{"formula": "K₂Al₂Sb₂O₇", "sg": "P3̄m1", "xc": "r2SCAN", "magnetic moment per atom [μB/atom]": 0.00}
{"formula": "CsFe2O4", "sg": "I-4", "xc": "r2SCAN", "magnetic moment per atom [μB/atom]": 0.14}